First-principles data

Q: What does DD-r²SCAN give for an oxygen vacancy in m-HfO2 (in its lowest form at each charge) (remark: not checked against measurements)?
A: The algebraically smallest eigenvalue of Pij, the elastic dipole tensor, in the +2 charge state with EF at the valence-band edge (positive if the crystal expands) is -6.0 eV, the elastic dipole tensor, middle principal component, q = +2, EF at VBM, positive if the defect expands the lattice is 1.9 eV and the largest principal value of the elastic dipole tensor in charge state +2 with the Fermi level at the VBM (positive for lattice expansion) is 5.2 eV.

Task: estimate the r2SCAN result for an interstitial nitrogen atom in 4H-SiC (in its lowest form at each charge) (remark: not checked against measurements).
Answer: lowest eigenvalue of the elastic dipole tensor in charge state 0 (positive for lattice expansion) 8.5 eV, median of the three elastic dipole tensor eigenvalues for the defect with charge 0 (positive when the crystal tends to expand) 8.5 eV and largest principal value of the elastic dipole tensor in charge state 0 (positive for lattice expansion) 31.8 eV